Calculated properties

According to PBE, gray As (space group R-3m) has a net spin moment of 0.0 μB/atom.
According to HSE06, TlY2Cl7 (space group R-3) has a calculated energy gap of 4.9 eV.
At the r²SCAN+rVV10 level, SrThF6 (space group P4_2/m) (no spin) shows a mean atomic volume of 16 A^3/atom.
According to r²SCAN+rVV10, Na2FeF4 (space group Cmmm) (remark: the magnetic order is undecided) has a net spin moment of 0.6 μB/atom.